Within HSE06, a vacant O site near the interface of amorphous Al₂O₃ on bixbyite-phase In₂O₃(001) (0.1 Å into the amorphous Al2O3 from interface 1) (remark: one site in one model; a metastable level; includes a wider rearrangement of the stack; this method missed its lab check) is found to have a +1/0 thermodynamic transition level with respect to the VBM of bixbyite In₂O₃ of 2.51 eV.